Relaxed structures from a DFT study of the gas-phase protolysis RhCl3 + (CH3)3CNH2 → Rh((CH3)3CNH)Cl2 + HCl

They can include metastable forms and fragments. Learned potentials proposed many of the starting structures.

A free molecule (4 C, 2 Cl, 10 H, 1 N and 1 Rh atoms, triplet), relaxed in ωB97X-D3(BJ):
18
pbc="F F F"
Rh 1.628 -2.109 -0.404
C -0.709 -0.479 1.264
H 0.127 -0.808 1.894
H -1.343 0.198 1.856
H -1.308 -1.358 0.98
C -0.207 0.256 0.018
C -1.393 0.744 -0.825
H -2.04 -0.098 -1.118
H -1.997 1.458 -0.246
H -1.047 1.258 -1.737
C 0.704 1.434 0.402
H 1.056 1.965 -0.496
H 1.576 1.077 0.966
H 0.142 2.145 1.027
N 0.565 -0.662 -0.832
H 0.432 -0.525 -1.831
Cl 1.093 -3.103 -2.34
Cl 2.721 -1.395 1.423

A free molecule (4 C, 2 Cl, 10 H, 1 N and 1 Rh atoms, singlet), relaxed in ωB97X-D3(BJ):
18
pbc="F F F"
Rh 2.187 -0.437 -1.206
C -0.725 -0.891 1.364
H 0.173 -1.118 1.959
H -1.443 -0.355 2.002
H -1.19 -1.84 1.053
C -0.361 -0.027 0.148
C -1.595 0.264 -0.715
H -2.075 -0.669 -1.053
H -2.335 0.833 -0.132
H -1.315 0.854 -1.601
C 0.319 1.27 0.584
H 0.603 1.878 -0.287
H 1.225 1.062 1.172
H -0.377 1.853 1.206
N 0.566 -0.82 -0.679
H 0.2 -1.721 -0.992
Cl 2.342 0.78 -3.029
Cl 3.8 -0.918 0.206

The reactants' complex (4 C, 3 Cl, 11 H, 1 N and 1 Rh atoms, singlet), relaxed in ωB97X-D3(BJ):
20
pbc="F F F"
Rh 2.093 -0.757 -0.616
Cl 2.081 -2.278 1.104
Cl 2.026 0.553 -2.491
Cl 3.932 0.215 0.124
C -0.599 -1.21 -0.648
H -0.384 -2.063 0.007
H 0.086 -1.225 -1.527
H -1.599 -1.34 -1.087
C -0.533 0.127 0.105
C -1.309 0.045 1.419
H -1.259 0.999 1.968
H -2.368 -0.172 1.213
H -0.913 -0.76 2.058
C -1.023 1.276 -0.774
H -0.954 2.237 -0.239
H -2.078 1.113 -1.039
H -0.432 1.34 -1.699
N 0.92 0.389 0.44
H 1.128 0.155 1.411
H 1.184 1.357 0.269
